{"formula": "Si3Ge(112) [diamond structure (110)] covered by CsBr(110)", "xc": "r2SCAN+rVV10 with HSE06 band edges", "ΔE_v (CsBr relative to Si3Ge) [eV]": -2.63, "ΔE_c (CsBr relative to Si3Ge) [eV]": 2.11}